When a free-standing (110)-cut slab of CaF₂-type CeO2 (Fm-3m) containing 8 cation planes (with 2 HCl taken up on each face per 42 Å² cell) is calculated with one-shot HSE06 on r²SCAN+rVV10 orbitals and geometries (remark: not checked against measurements; sensitive to the arrangement of H; one-shot gaps come out too wide in this compound; the k-mesh can miss a band edge), the electron affinity (EA) from the bulk conduction band minimum, higher-vacuum-level face is 3.91 eV and the electron affinity χ of the lower-E_vac face, referenced to the bulk conduction band minimum is 3.71 eV. We ran TASK on a Si vacancy near the interface of HfO2/SiO2 on Si(001) (7.2 Å into the Si from interface 1, the upper (001) face of Si against SiO2, at a site bonded to 4 Si) (remark: one site in one model; shallow levels aren't counted; a nearby site is lower; a lower state of another sort isn't counted; the defect moves or rebonds away from this site) and found that its charge state of lowest formation energy with EF at the silicon valence band edge is 1 e and its thermodynamically stable charge state for EF at the Si CBM is -2 e. We ran rev-vdW-DF2 on OH adsorbed on Si-terminated Mo3Si(110) with 14.8 × 10¹⁴ atoms/cm² of predeposited Si (1.35 nm² cell) (remark: the layer has a lower arrangement that the search missed) and found that its d_min(O–Si), adsorbate O to surface Si is 1.65 Å and its length of the O–H bond in the adsorbed state is 0.97 Å. When a CaTiO3-based perovskite alloy with 2 Na on the Ca sublattice and 2 Nb on the Ti sublattice per 8 formula units (one quasi-random cell, stress-free, space group P1, pseudocubic axes a ≤ b ≤ c, single domain at 0 K and fixed strain) is calculated with PBEsol (remark: the same calculation in r2SCAN+rVV10 missed its lab check; the perovskite cell's tilts and polarity may come from its cation order; the cell is polar, so this may be a frozen ferroelectric's response; r2SCAN+rVV10 overestimates undoped CaTiO3's permittivity), the average static dielectric constant is 129, the static dielectric tensor component εaa is 176, the static dielectric constant along b is 142 and the c-axis static dielectric constant is 68.8. When the recoil ejection of HfF5 from the surface of m-HfO2(-111) surface, modified from bare by replacing O with 2 F (10.7 nm⁻²) (kick along the outward normal to the group HfF5 as a whole with ligands that it shared with its neighbours, which has 2 Hf-F and 3 F-Hf bonds to the surface and whose Hf lies 1.89 Å below the highest atom, 1.31 nm² cell at 0 K) is calculated with r²SCAN molecular dynamics (remark: not checked against measurements; may be off, as the trajectory didn't conserve energy well; the threshold for a recoil of one of its atoms alone could be quite different), the recoil threshold Eth, Hf removed as HfF4 is 8.52 eV. We ran r²SCAN+rVV10 on the band of the Si-O stretch of OH bonded to Si (mixed with the bend of OH bonded to Si; motion of the slab's own bonds; the lower in wavenumber of 2 such; one mode per cell) at the reacting site after the step O-H* + O-Ru(EtCp)* → (O)2Ru* + EtCpH (earlier: Ru(EtCp)(dmpd) binds at O-H and loses dmpd as Hdmpd; dmpd = 2,4-dimethylpentadienyl) on a-SiO2 with 4.1 surface OH sites per nm² (1.5 nm² cell) (remark: not checked against measurements; one small patch, and a learned potential made the glass; the product may have lower forms) and found that its absolute IR intensity A per cell (E-field perpendicular to the surface) is 70 km/mol. When substitutional palladium on the titanium site in rutile TiO2 (space group No. 136) (charge -1, spin 1/2, about D2h symmetry, nucleus: Ti with 6 O at 1.88 to 2.01 Å, 2.91 Å from the atom with the most spin, mean of 2 alike) is calculated with DD-PBE0 on HSE06 geometries (remark: hardly checked against measurements for such a metal), the isotropic part of the ⁴⁷Ti hyperfine tensor is 1.22 MHz and the axial component of the ⁴⁷Ti hyperfine tensor, (A∥ − a_iso)/2 is 0.37 MHz. We ran r²SCAN+rVV10 on Sn_2 on H-terminated Si(100)-(2×1), one H per dimer atom (lowest heaped or upright form) and found that its shortest Sn-Sn internuclear distance in the cluster is 2.77 Å, its shortest bond length to surface H is 2.93 Å, its Bader net charge on the supported cluster (positive = electron-deficient) is 0.19 e, its net Hirshfeld spin moment of the cluster is 1.7 μB and its E_adh, frozen free-cluster reference (positive = bound) is 0.58 eV. When S on C's site next to interstitial F in 4H-SiC (space group P63mc) (4H polytype, charge 0, spin 1/2, on the hexagonal site of C, about Cs symmetry, nucleus: F with 3 Si at 1.88 to 1.95 Å, part of the defect, 4.38 Å from the atom with the most spin) is calculated with PBEsol on HSE06 geometries (remark: probably depends on the cell's size; a mean over unlike nuclei or directions), the Voronoi spin population of the atom is 0.004 electrons. When BH3(ads) → BH2(ads) + H(ads) on Me-amd-precovered (3.1 nm⁻²) Ru(0001) (1.59 nm² cell, Me-amd: N,N'-dimethylacetamidinate) is calculated with harmonic transition-state theory on RPBE//rev-vdW-DF2 (remark: any barrier to entering the layer is left out), the log10 of the reactive sticking probability at 300 °C, assuming no blocking by the layer is 0.0. We ran RPBE//r²SCAN+rVV10 on the reaction O-SiMe3* + [AlMe2(OiPr)]2 → O-Al2Me3(OiPr)2* + SiMe4 (inhibitor's displacement; following O-H* + SiMe3(NMe2) → O-SiMe3* + HNMe2; the grafted Si is bonded to one O of the surface) on α-Al2O3(0001), hydroxylated, 15.3 bridging OH groups/nm² (1.37 nm² cell) (remark: not checked against measurements) and found that its surface reaction barrier from the adsorbed reactant, E_act is 3.95 eV, its transition-state energy relative to the separated reactants is 4.44 eV, its reverse activation energy from the adsorbed products is 3.77 eV and its energetic span of the reaction path, desorption included (largest rise from any state to a later one) is 4.44 eV. We ran r2SCAN on an O atom (bonded to 3 In at 2.04 to 2.20 Å) in amorphous In2O3 (defect-free, quenched sample 6) (remark: such values missed their lab check; a learned potential made the glass) and found that its ¹⁷O QCC (C_Q) is 4.53 MHz and its quadrupolar asymmetry parameter ηQ is 0.80. When Ni(tmeda)Cl2 adsorbed on Al-terminated Ni2Al3(10-11) (tmeda: tetramethylethylenediamine) is calculated with detailed balance with unit sticking on RPBE//rev-vdW-DF2 (remark: the same calculation in rev-vdW-DF2 missed its lab check on binding energies; may be bound too weakly, as this method favours another spin), the log₁₀ of the desorption rate coefficient in s⁻¹ at 200 °C is -14.9, the log₁₀ of the desorption rate coefficient in s⁻¹ at 300 °C is -9.3 and the log₁₀ of the desorption rate coefficient in s⁻¹ at 400 °C is -5.4. We ran RPBE on an O vacancy near the interface of SiO2 on the ±c polar faces of 4H-SiC (5.6 Å into the amorphous SiO2 from interface 2, the C face, (000-1), of 4H-SiC against SiO2, total charge 0, reaction: Si-Si + H2O → Si-OH + H-Si) (remark: one path at one site in one model; an end point may not be fully relaxed; not checked against measurements) and found that its initial-state energy relative to the isolated neutral site and gas-phase H2O is 0.46 eV, its ΔETS vs. neutral site + H2O(g) is 2.71 eV and its FS energy referenced to the separated reactants, neutral site and gas-phase H2O is -0.33 eV. When complex of one oxygen vacancy and 2 hydrogen atoms near the a-Al2O3/a-SiO2 interface (0.5 Å into the amorphous SiO2 from interface 1) is calculated with HISS (remark: one site in one model; a lower state of another sort isn't counted; the passivant doesn't stay bonded at the defect; includes a wider rearrangement of the stack; an unsure charge correction; not checked against measurements), the Eb relative to 2 free H atoms (positive if bound), EF at the VBM of a-Al2O3 is 11.30 eV. When polar orthorhombic (Pca21) ZrO2 with Sr on 6.25% of the cation sites and W on 6.25% of the cation sites (stress-free, one quasi-random Zr28Sr2W2O64 cell) is calculated with LDA (remark: not checked against measurements), the a-axis length is 5.222 Å, the unit-cell dimension along the b axis is 5.044 Å and the c is 5.061 Å. We ran r2SCAN on an O atom (bonded to 3 Ga; 3.84 Å from the defect) at interstitial H (charge -1; as H on metal; nearest metals Ga at 1.5 Å, Ga at 2.5 Å, Ga at 2.8 Å, Ga at 3.0 Å and Ga at 3.2 Å) in Ga2O3 in the amorphous state (remark: such values missed their lab check; a learned potential made the glass; usually not the lowest form at this charge; includes a lasting rearrangement of the glass) and found that its ¹⁷O QCC (C_Q) is 5.90 MHz and its quadrupolar asymmetry parameter ηQ is 0.23. When O-doped AlN (P63mc, 6.25% of N sites substituted, 3.0×10²¹ cm⁻³) (periodic array of neutral dopants, at the undoped r2SCAN lattice, no spin-orbit coupling) is calculated with LAK on r²SCAN geometries (remark: not checked against measurements), the zone-folding-corrected Fermi velocity ratio vF(doped)/vF(undoped band) is 0.98, the unfolded spectral weight at the Fermi level is 87 %, the site-projected band weight on O (Fermi surface) is 5.2 % and the host band weight on the substitution site before doping (at the Fermi surface) is 1.1 %. We ran PBEsol on Be-Sn co-doped wurtzite AlN with 12.5% Be and 12.5% Sn on the cation sites (stress-free, one quasi-random Al36Be6Sn6N48 cell, lowest unconstrained path found for polarization reversal in 48 formula units) (remark: not checked against measurements) and found that its ferroelectric switching energy barrier is 72.4 meV per formula unit. When α-Ga2O3 (R-3c) with Nb on 1.56% of the Ga sites (6.5×10²⁰ cm⁻³) (periodic array of neutral dopants, at the undoped r2SCAN lattice, no spin-orbit coupling) is calculated with LAK on r²SCAN geometries (remark: the same calculation in HSE06 missed its lab check; dopant states pin the Fermi level, so the carrier count is an estimate), the Fermi level relative to the valence band maximum is 4.002 eV. We ran HSE06 on an O vacancy near the amorphous SiO2/β-Ga2O3(-201) interface (5.1 Å into the amorphous SiO2 from interface 1, total charge 0, reaction: Si-Si + a free H atom → Si• + H-Si, or a bridge of H) (remark: one path at one site in one model; not checked against measurements) and found that its ΔE‡ (forward) is 0.03 eV, its Ea,rev is 1.31 eV and its reaction energy ΔEr (EFS − EIS) is -1.27 eV. When zinc interstitial migration in Ta2N (space group No. 162) is calculated with r2SCAN, the Bader charge on Zn at the saddle point is -0.72 e, the magnetic moment of Zn at the transition state is 0 μB, the V_rel (saddle point) is 14.9 Å³, the shortest Zn–Ta separation in the transition-state geometry is 2.21 Å and the shortest Zn–N separation in the transition-state geometry is 2.72 Å. When the reaction Rh(cod)(Cp)* → Rh(Cp)* + cod* on Rh(211) precovered with 11.2 H per nm² (1.78 nm² cell, cod: 1,5-cyclooctadiene) is calculated with rev-vdW-DF2 (remark: this method missed its lab check on clean surfaces' barriers; DFT didn't follow the whole path), the transition-state energy referenced to the vapor-phase reactant is -0.60 eV. When a Zn atom (bonded to 4 O; 3.89 Å from the defect) at an O vacancy with one H 2.2 Å away (charge -1; as H on metal; the missing O was bonded to 2 Ga and 2 Zn; the metals nearest to the vacant site are Ga at 1.4 Å, Ga at 1.6 Å, Zn at 2.1 Å, Zn at 2.6 Å and Zn at 2.7 Å) in amorphous Ga-Zn oxide (Ga:Zn = 1:1) is calculated with LAK on r²SCAN geometries (remark: such values missed their lab check; a learned potential made the glass; metals trap two of the electrons), the nuclear quadrupole coupling constant C_Q of ⁶⁷Zn is 35.5 MHz.